{"compound": "Mg in place of one Ta atom 3.3 Å below the N-terminated ε-TaN(10-11) surface", "method": "BEEF-vdW on rescaled rev-vdW-DF2 geometries", "remark": "the same calculation in rev-vdW-DF2 missed its lab check on pure metals", "substitution energy E_sub (Mg on the Ta site, elemental solid reference states) [eV]": 1.81}
{"compound": "V on W's site in amorphous W4N", "system": "mean over sites", "method": "RPBE on r2SCAN geometries", "remark": "not checked against measurements; a learned potential made the glass", "energy of substitution with V and W chemical potentials taken from the bulk elements [eV]": -0.58}
{"compound": "one Zr atom filling a monovacancy 0.7 Å beneath the Mo(111) surface", "method": "r2SCAN+rVV10 on rescaled rev-vdW-DF2 geometries", "remark": "the same calculation in rev-vdW-DF2 missed its lab check on pure metals", "substitution energy E_sub (Zr on the Mo site, elemental solid reference states) [eV]": -0.22, "ΔE_seg (this site minus the equivalent site at 5.2 Å depth) [eV]": -0.36}
{"compound": "single I impurity on a subsurface Ni site 5.2 Å deep in ferromagnetic Ni(100)", "method": "RPBE on rescaled rev-vdW-DF2 geometries", "remark": "the same calculation in rev-vdW-DF2 missed its lab check on pure metals", "substitution energy with I referenced to HI(g) − ½ H2(g) and Ni to ferromagnetic bulk Ni [eV]": 2.67}
{"compound": "Nb_Rh in RhAl(110) (Al/Rh-terminated, site depth 2.3 Å)", "method": "BEEF-vdW on rescaled rev-vdW-DF2 geometries", "remark": "the same calculation in rev-vdW-DF2 missed its lab check on pure metals", "substitution energy E_sub (Nb on the Rh site, elemental solid reference states) [eV]": 2.57, "ΔE_seg (this site minus the equivalent site at 4.3 Å depth) [eV]": -0.54}
{"compound": "Sc_Ir in IrAl(110) (Al/Ir-terminated, site depth 2.3 Å)", "method": "BEEF-vdW on rescaled rev-vdW-DF2 geometries", "remark": "the same calculation in rev-vdW-DF2 missed its lab check on pure metals", "substitution energy E_sub (Sc on the Ir site, elemental solid reference states) [eV]": 0.40, "ΔE_seg (this site minus the equivalent site at 4.4 Å depth) [eV]": -0.97}
{"compound": "one iridium atom incorporated in MnP-type RhSi at the silicon lattice site 2.6 Å below the (011) surface terminated by silicon", "system": "crystal axes b, a, c in order of increasing length", "method": "RPBE on rescaled rev-vdW-DF2 geometries", "remark": "the same calculation in rev-vdW-DF2 missed its lab check on pure metals", "substitution energy E_sub (Ir on the Si site, elemental solid reference states) [eV]": 3.30, "ΔE_seg (this site minus the equivalent site at 4.2 Å depth) [eV]": -0.29}
{"compound": "one Zr atom filling a monovacancy 5.4 Å beneath the Cu(100) surface", "method": "RPBE on rescaled rev-vdW-DF2 geometries", "remark": "the same calculation in rev-vdW-DF2 missed its lab check on pure metals", "substitution energy E_sub (Zr on the Cu site, elemental solid reference states) [eV]": 0.29}
{"compound": "Ir substituting for one Nb atom at a depth of 4.1 Å in Si-terminated NbSi2(10-12)", "method": "rev-vdW-DF2", "remark": "this method missed its lab check on pure metals", "substitution energy E_sub (Ir on the Nb site, elemental solid reference states) [eV]": 1.03}
{"compound": "Rh-substituted W(110) (one host atom replaced in the top layer)", "method": "RPBE on rescaled rev-vdW-DF2 geometries", "remark": "the same calculation in rev-vdW-DF2 missed its lab check on pure metals", "substitution energy E_sub (Rh on the W site, elemental solid reference states) [eV]": -0.48, "ΔE_seg (this site minus the equivalent site at 4.4 Å depth) [eV]": -1.29}
{"compound": "Pd substituting for Ti in amorphous Ti42Si8N50", "system": "arithmetic mean over sites", "method": "PBEsol on r2SCAN geometries", "remark": "not checked against measurements; a learned potential made the glass", "energy of substitution with Pd and Ti chemical potentials taken from the bulk elements [eV]": 2.78}
{"compound": "Ir in place of one Ta atom 0.8 Å below the Si-terminated TaSi2(10-12) surface", "method": "r2SCAN+rVV10 on rescaled rev-vdW-DF2 geometries", "remark": "the same calculation in rev-vdW-DF2 missed its lab check on pure metals", "substitution energy E_sub (Ir on the Ta site, elemental solid reference states) [eV]": -0.18, "ΔE_seg (this site minus the equivalent site at 4.2 Å depth) [eV]": -1.36}
{"compound": "Pd placed in a single Ti vacancy 1.3 Å below the γ-TiAl(110) surface with Al termination", "system": "indexing convention: 4 atoms per unit cell", "method": "RPBE on rescaled rev-vdW-DF2 geometries", "remark": "the same calculation in rev-vdW-DF2 missed its lab check on pure metals", "substitution energy E_sub (Pd on the Ti site, elemental solid reference states) [eV]": -0.62, "ΔE_seg (this site minus the equivalent site at 4.2 Å depth) [eV]": -0.20}
{"compound": "Ga substituting for Zr in amorphous ZrB2", "system": "arithmetic mean over sites", "method": "PBEsol on r2SCAN geometries", "remark": "not checked against measurements; a learned potential made the glass", "energy of substitution with Ga and Zr chemical potentials taken from the bulk elements [eV]": 2.68}
{"compound": "Pd in place of one Ni atom 4.3 Å below the Al-terminated NiAl(100) surface", "method": "rev-vdW-DF2", "remark": "this method missed its lab check on pure metals; the clean slab may be magnetic", "Pd-for-Ni substitutional energy E_subst (reference states: pure solid Pd, pure ferromagnetic solid Ni) [eV]": -0.21}
{"compound": "Mo_Si in NiSi(010) (Ni/Si-terminated, site depth 1.6 Å)", "system": "crystal axes b, a, c in order of increasing length", "method": "BEEF-vdW on rescaled rev-vdW-DF2 geometries", "remark": "the same calculation in rev-vdW-DF2 missed its lab check on pure metals; a host atom moved far off its site; metastable, as a structure with a displaced host atom lies lower", "substitution energy E_sub (Mo on the Si site, elemental solid reference states) [eV]": 1.48, "ΔE_seg (this site minus the equivalent site at 5.0 Å depth) [eV]": -1.31}
{"compound": "Pt on one N site 2.1 Å below the TiN(100) surface", "method": "r2SCAN+rVV10 on rescaled rev-vdW-DF2 geometries", "remark": "the same calculation in rev-vdW-DF2 missed its lab check on pure metals", "defect formation energy of substitutional Pt at N site, referenced to elemental solid Pt and gaseous NH3 minus 3/2 H2 [eV]": 6.25, "ΔE_seg (this site minus the equivalent site at 4.3 Å depth) [eV]": -0.35}
{"compound": "Pd on W's site in amorphous W2C", "system": "mean over sites", "method": "DFT-r2SCAN", "remark": "not checked against measurements; a learned potential made the glass", "energy of substitution with Pd and W chemical potentials taken from the bulk elements [eV]": 0.41}
{"compound": "Zn in place of one Ru atom 0.3 Å below the Ru(10-11) surface", "method": "r2SCAN+rVV10 on rescaled rev-vdW-DF2 geometries", "remark": "the same calculation in rev-vdW-DF2 missed its lab check on pure metals", "substitution energy E_sub (Zn on the Ru site, elemental solid reference states) [eV]": -0.76, "ΔE_seg (this site minus the equivalent site at 4.4 Å depth) [eV]": -1.18}
{"compound": "Sc in place of one Ti atom in the top plane of the Si/Ti-terminated C54-TiSi2(131) surface", "system": "axes a < b < c", "method": "BEEF-vdW on rescaled rev-vdW-DF2 geometries", "remark": "the same calculation in rev-vdW-DF2 missed its lab check on pure metals", "substitution energy E_sub (Sc on the Ti site, elemental solid reference states) [eV]": -0.43, "ΔE_seg (this site minus the equivalent site at 4.6 Å depth) [eV]": -1.17}
{"compound": "Li substituting for Ni in amorphous Ni50Ta50", "system": "arithmetic mean over sites", "method": "PBEsol on r2SCAN geometries", "remark": "not checked against measurements; a learned potential made the glass; only 2 sites gave a value", "energy of substitution with Li and Ni chemical potentials taken from the bulk elements [eV]": 1.37}
{"compound": "Ir-substituted Rh(100) (one host atom replaced in the top layer)", "method": "RPBE on rescaled rev-vdW-DF2 geometries", "remark": "the same calculation in rev-vdW-DF2 missed its lab check on pure metals", "substitution energy E_sub (Ir on the Rh site, elemental solid reference states) [eV]": 0.21, "ΔE_seg (this site minus the equivalent site at 3.7 Å depth) [eV]": 0.26}
{"compound": "Ir substituting for one Al atom at a depth of 2.1 Å in Al/Ru-terminated RuAl(110)", "method": "BEEF-vdW on rescaled rev-vdW-DF2 geometries", "remark": "the same calculation in rev-vdW-DF2 missed its lab check on pure metals", "substitution energy E_sub (Ir on the Al site, elemental solid reference states) [eV]": 2.04, "ΔE_seg (this site minus the equivalent site at 4.2 Å depth) [eV]": -0.07}
{"compound": "Nb substituting for one Si atom at a depth of 2.6 Å in Si/Ti-terminated Ti5Si3(0001)", "method": "rev-vdW-DF2", "remark": "this method missed its lab check on pure metals", "substitution energy E_sub (Nb on the Si site, elemental solid reference states) [eV]": 2.99, "ΔE_seg (this site minus the equivalent site at 5.1 Å depth) [eV]": -0.32}
{"compound": "Zr substituting for Cu in amorphous Cu50Zr50", "system": "arithmetic mean over sites", "method": "PBEsol on r2SCAN geometries", "remark": "not checked against measurements; a learned potential made the glass", "energy of substitution with Zr and Cu chemical potentials taken from the bulk elements [eV]": 1.19}
{"compound": "Hf substituting for one Si atom at a depth of 2.1 Å in Sc-terminated ScSi(010)", "system": "unit-cell axes c < a < b, Hf not retained on the lattice site", "method": "r2SCAN+rVV10 on rescaled rev-vdW-DF2 geometries", "remark": "the same calculation in rev-vdW-DF2 missed its lab check on pure metals; a host atom moved far off its site", "substitution energy E_sub (Hf on the Si site, elemental solid reference states) [eV]": 3.30}
{"compound": "Re on Ta's site in amorphous Ta4N", "system": "mean over sites", "method": "RPBE on r2SCAN geometries", "remark": "not checked against measurements; a learned potential made the glass", "energy of substitution with Re and Ta chemical potentials taken from the bulk elements [eV]": 0.32}
{"compound": "Hf substituting for Ta in amorphous TaC", "system": "arithmetic mean over sites", "method": "DFT-r2SCAN", "remark": "not checked against measurements; a learned potential made the glass", "energy of substitution with Hf and Ta chemical potentials taken from the bulk elements [eV]": -0.62}
{"compound": "Pd in place of one Si atom in the top plane of the Mo/Si-terminated tetragonal MoSi2(110) surface", "method": "RPBE on rescaled rev-vdW-DF2 geometries", "remark": "the same calculation in rev-vdW-DF2 missed its lab check on pure metals", "substitution energy E_sub (Pd on the Si site, elemental solid reference states) [eV]": -0.36, "ΔE_seg (this site minus the equivalent site at 4.5 Å depth) [eV]": -2.63}
{"compound": "Ta substituting for W in amorphous Ni55W45", "system": "arithmetic mean over sites", "method": "PBEsol on r2SCAN geometries", "remark": "not checked against measurements; a learned potential made the glass; only 1 site gave a value", "energy of substitution with Ta and W chemical potentials taken from the bulk elements [eV]": -0.56}
{"compound": "In substituting for W in amorphous W39Si23N38", "system": "arithmetic mean over sites", "method": "DFT-r2SCAN", "remark": "not checked against measurements; a learned potential made the glass", "energy of substitution with In and W chemical potentials taken from the bulk elements [eV]": 1.19}
{"compound": "As_Si in CoSi2(110) (Co/Si-terminated, site depth 3.8 Å)", "method": "r2SCAN+rVV10 on rescaled rev-vdW-DF2 geometries", "remark": "the same calculation in rev-vdW-DF2 missed its lab check on pure metals", "substitution energy of As for Si (As referenced to gas-phase AsH3 minus 3/2 H2, Si to solid Si) [eV]": 0.14}